Simulation summary

CHNHC adsorbed on Ru(10-11) | rev-vdW-DF2 | smallest bond length between C of the adsorbate and Ru of the surface: 2.07 Å | smallest bond length between N of the adsorbate and Ru of the surface: 2.24 Å | r_max(C–N), adsorbate-internal bonds: 1.46 Å | internal N-H bond length of the adsorbate: 1.03 Å | internal C-H bond length of the adsorbate: 1.10 Å